Ge11Si (C2), As_Ge center (site 1 of 6), 1 of 44 replaced by GGA-PBEsol (remark: doubtful) => ΔE_sub 0.28 eV
CrNi5 (P4/mmm), (110) slab, 5.2-Å-thick slab by r²SCAN (remark: doubtful) => E_vac − EF 4.84 eV